Calculated properties

According to DFT-PBE, orthorhombic PdPtGeSi (Pmn2₁, #31) (remark: doubtful: it includes the strain energy of another functional's geometry) has an energy of mixing from Pt2GeSi and Pd2GeSi in the Pmn21 structure of -5.002 meV/atom.